First-principles data

compound	symmetry	case	functional	remark	result
gas-phase reaction Rh(Me-amd)(C2H4)2 + H2 → RhH(C2H4)2 + HMe-amd	-	Me-amd: N,N'-dimethylacetamidinato	transition-state theory on ωB97M(2)//PBE0-D3(BJ)	not checked against measurements; the saddle lies below the separated products; oxidative addition wasn't searched	log10(k_obs/s⁻¹) under pseudo-first-order conditions, 100 Pa co-reactant, 400 °C -2.7
slab of Si(100)-(2×1) with the dimer atoms capped by one OH each along one side of the row and one H each along the other, and 3.4 OH per nm² subsequently exchanged for F	-	recoil ejection of SiF from the surface, 1.18 nm² cell, 0 K, initial velocity along the outward normal given to the whole SiF unit, which is anchored by 3 Si-Si bonds and whose Si sits 1.51 Å below the top atom	RPBE on r2SCAN geometries	the same calculation in r2SCAN missed its lab check on differences between elements' cohesive energies	energy cost of removing a neutral SiF group with both fragment and surface held rigid 5.68 eV
monoclinic O2Zr	-	germanium-germanium pair (Ge_Zr–Ge_Zr), charge +1, spin 1/2, about Ci symmetry, nucleus: Ge with 5 O at 1.82 to 1.96 Å, part of the defect, 1.85 Å from the atom with the most spin, mean of 2 alike	PBEsol on HSE06 geometries	-	Voronoi spin population of the atom -0.007 electrons
the gas-phase ligand exchange SiH(CH3)2(N(CH3)2) + SiH4 → SiH2(CH3)(N(CH3)2) + SiH3CH3	-	-	ωB97M-V//ωB97X-D3(BJ)	not checked against measurements	298 K activation enthalpy for the singlet channel measured from the separated-reactant asymptote 257.7 kJ mol⁻¹
Zn2SnO4 (P4122) with Al on 6.25% of the Zn sites (1.5×10²¹ cm⁻³)	-	periodic array of neutral dopants, site beside 6 O, at the undoped r2SCAN lattice, site symmetry 2, no spin-orbit coupling	HSE06 on r2SCAN geometries	not checked against measurements	doping-induced shift of the lowest VBM-derived level -0.438 eV; Bloch spectral weight of the lowest level of the split VBM 12 %; energy of the second-lowest VBM-derived level in the doped crystal relative to the undoped VBM -0.048 eV; weight of the second-lowest split VBM level in the spectral function 48 %; ΔE on doping of the third-lowest level into which the VB edge splits 0.040 eV; SW of the third-lowest valence-band-edge sublevel 26 %
CHf	Fm-3m, no. 225	vacancy-mediated migration of antimony, C-substitutional, in a pair with V_C, rich limits at Δμi = 0 or zero vacancy formation energy, whichever is reached first, without other compounds	PBEsol on r2SCAN geometries	the same calculation in r2SCAN missed its lab check; diffusion in real samples may be far faster	activation energy of diffusion with equilibrium vacancies, Hf-rich 3.65 eV; activation energy of diffusion with equilibrium vacancies, C-rich 4.87 eV
gaseous TaH2F3	-	-	ωB97X-D3(BJ)	-	dipole moment μ 0.05 D
amorphous In-Ga-O with In:Ga = 1:2	-	In atom (bonded to 5 O; 3.45 Å from the defect) at an O vacancy (charge 0; the missing O was bonded to 2 In and 2 Ga; nearest metals In at 1.8 Å, Ga at 2.1 Å, Ga at 2.1 Å, In at 2.6 Å and Ga at 3.3 Å)	LAK on r2SCAN geometries	such values missed their lab check, which had only other elements; a learned potential made the glass	quadrupole coupling constant C_Q of ¹¹⁵In 226 MHz
amorphous multicomponent oxide with In, Ga and Zn cations in a mole ratio of 1:3:6	-	O atom (neighbours Zn at 2.04 Å (which has 5 O), Zn at 2.07 Å (4 O), In at 2.08 Å (5 O), Zn at 2.15 Å (4 O); 2.41 Å from the defect) at an O vacancy (charge +2; the missing O was bonded to 1 In and 3 Zn; nearest metals Zn at 2.2 Å, Zn at 2.2 Å, Zn at 2.3 Å, In at 2.4 Å and Zn at 3.0 Å), 1 eV broadening applied, energy calibrant: measured ZnO peak	LAK with a full core hole on r2SCAN geometries	such values missed their lab check; a learned potential made the glass; includes a lasting rearrangement of the glass	oxygen K-edge XAS onset (0.25 Mb cross-section threshold) 531.36 eV; intensity-weighted mean energy of the O K-edge absorption (528–548 eV) 538.40 eV; energy of the 1st of 4 peaks in the oxygen K-edge X-ray absorption spectrum 533.3 eV; O K-edge absorption peak energy (2nd of 4 peaks) 536.1 eV; O K-edge absorption peak energy (3rd of 4 peaks) 540.3 eV; O K-edge XANES peak energy (peak 4 of 4) 546.3 eV
SiH2Cl2* → SiH2Cl* + Cl* on Si-terminated C54-TiSi2(111) with preadsorbed CH3 at 10.3 nm⁻²	-	surface cell area 1.36 nm²	harmonic transition-state theory on RPBE//rev-vdW-DF2	the surface itself rearranges; the layer rearranges into a higher form than its reference, and a lower one may exist; an adsorbed state may be short-lived; the layer has a lower arrangement that the search missed; the layer rearranges into a lower form than its reference; may include a further rebuilding of the surface; the barrier may be too low, as DFT didn't follow the whole path; may be too fast, as any rise to the separated fragments isn't counted	log10 of the reverse reaction rate per site in s⁻¹ at unit coverages and 300 °C 2.4
amorphous multicomponent oxide with In, Ga and Zn cations in a mole ratio of 4:1:1	-	O atom (bonded to 3 In and 1 Zn; 3.73 Å from the defect) at interstitial H (charge -1; as a hydroxyl; nearest metals Ga at 2.5 Å, Ga at 2.5 Å, In at 2.6 Å, In at 2.7 Å and In at 2.8 Å)	r2SCAN	not checked against measurements; a learned potential made the glass; the structure isn't a minimum in HSE06; metals trap two of the electrons, and in HSE06 such forms are almost never as stable as charge +1; without the cell's charged background, about 0.2 eV higher per unit of positive charge; with the core hole its sign may differ	initial-state contribution to the O 1s binding energy shift from the average over O atoms in the defect-free film 0.48 eV; initial-state O 1s core-level binding energy shift relative to the same atom in the defect-free structure 0.29 eV
amorphous multicomponent oxide with In, Ga and Zn cations in a mole ratio of 2:1:1	-	Zn atom (bonded to 4 O at 1.95 to 2.05 Å), pristine structure from quench run 8	r2SCAN with semicore states	such values missed their lab check; a learned potential made the glass	zinc-67 quadrupolar coupling C_Q 21.8 MHz
Al(CH3)3 adsorbed on Al/Ru-terminated RuAl(110)	-	-	r2SCAN+rVV10//rev-vdW-DF2	the same calculation in rev-vdW-DF2 missed its lab check; the slab's lower magnetic state isn't used	binding energy to the surface (negative if bound) -2.16 eV; formation energy with Al(s), CH4(g) and H2(g) as reference states 0.01 eV
amorphous In-Ga-Zn oxide (In:Ga:Zn = 10:1:1)	-	In atom (bonded to 6 O; 3.78 Å from the defect) at an O vacancy (charge 0; the missing O was bonded to 3 In; nearest metals In at 2.1 Å, In at 2.2 Å, In at 2.8 Å, In at 3.6 Å and In at 3.6 Å)	r2SCAN	such values missed their lab check, which had only other elements; a learned potential made the glass; it may ionize in a larger cell; includes a lasting rearrangement of the glass	quadrupole coupling constant C_Q of ¹¹⁵In 153 MHz; quadrupole asymmetry parameter η 0.81
Cl adatom on Re(0001)	-	-	PBEsol	not checked against measurements	ΔE_ads from the free atom (negative = exothermic) -4.240 eV
aniline adsorbed on α-cristobalite SiO2(101) with 4.9 NH2 per nm²	-	associative (non-dissociative) adsorption at 0.61 nm⁻²	r2SCAN+rVV10	the surface is metastable, as it has a lower form	total Bader charge summed over the adsorbate atoms, net of nuclear charge 0.00 e; adsorption-induced vacuum level shift 0.43 eV
bare AlN(10-10)	-	Cl atom (bonded to Si; one of 4 alike) of intact adsorbed Si2Cl6, coverage 1.08 per nm²	PBEsol ΔSCF on r2SCAN+rVV10 geometries	its lab check passed, but had no case like this; at best metastable, as a reacted form is lower	binding energy Eb of the chlorine 2p3/2 level with respect to the vacuum level of the surface without adsorbates (calibrated to one measured line) 205.79 eV
elementary step SiH3Cl* → SiH3* + Cl* on the Si-terminated (110) surface of Mo3Si at a preadsorbed Si coverage of 8.9 nm⁻²	-	surface cell area 1.35 nm²	rev-vdW-DF2	this method missed its lab check on clean surfaces' barriers; it binds differently on the clean surface	change in transition-state energy from the clean surface, with both energies relative to the gas 1.44 eV
product complex of the gas-phase silylation Mo(CH2CHCH2)Cp(CO)2 + Si2Cl6 → Mo(SiCl3)Cp(CO)2 + SiCl3CH2CHCH2	-	spin multiplicity 1	ωB97M-V//ωB97X-D3(BJ)	not checked against measurements	H − H(separated reactants) at 298 K -104.7 kJ mol⁻¹
Si(NH2)3-H + H2O2 in water, oxidation at the Si-H bond (cluster model of hydrogen-rich nitride or polysilazane)	-	explicit solvation by 3 extra H2O, etchant conc. 1 M, nonconcerted oxidation, alternate mechanism to the lowest found	LC-ωPBE-D3(BJ)/SMD//B3LYP-D4	this method missed its lab check; the vibrations don't confirm a saddle	Gibbs free energy barrier at 25 °C (largest rise from the reactants or any preceding minimum) 123.8 kJ mol⁻¹
a Ga vacancy near the interface of Al2SiO5 on GaN(0001)	-	4.1 Å into the GaN from interface 2, the N face, (000-1), of GaN against Al2SiO5, at a site bonded to 4 N	HSE06	one site in one model; the defect moves or rebonds away from this site	net spin moment of the cell at charge +2 1 μB; d_min(N–N) across the vacancy, q = +2 1.43 angstrom; peak single-atom spin from Hirshfeld population analysis, on N, in the +2 charge state 0.58 μB
Hf	P63/mmc, no. 194	Au_Hf at the (0001) I2 stacking fault	r2SCAN	not checked against measurements	segregation energy at the site closest to the fault plane (negative = bound) -0.322 eV
Ru(0001), with a quarter layer of O in hcp hollows (2×2)	-	C atom (bonded to H, 2 C and Ru; one of 7 alike) of intact adsorbed Ru(EtCp)2, coverage 0.99 per nm²	RPBE ΔSCF on r2SCAN+rVV10 geometries	not checked against measurements; the hole is probably overscreened in this small cell	core-level C 1s binding-energy shift (relative to C bonded to H, 2 C and Ru in gaseous Ru(EtCp)2, a mean over 7 such atoms, after adding the adsorbate-free surface's work function) 0.01 eV
amorphous In-Ga-Zn oxide (In:Ga:Zn = 4:2:3)	-	O atom (of a hydroxyl; neighbours In at 2.15 Å (which has 5 O), In at 2.34 Å (6 O), In at 2.52 Å (5 O); H at 0.978 Å; 0.98 Å from the defect) at interstitial H (charge +1; as a hydroxyl; nearest metals In at 2.6 Å, In at 2.7 Å, In at 2.8 Å, In at 2.9 Å and Ga at 3.1 Å)	r2SCAN with a full core hole	such values missed their lab check; a learned potential made the glass	O K-edge NEXAFS onset shift referenced to the same atom without the defect 2.27 eV; shift in the center of gravity of the O K-edge absorption relative to the same atom without the defect 0.76 eV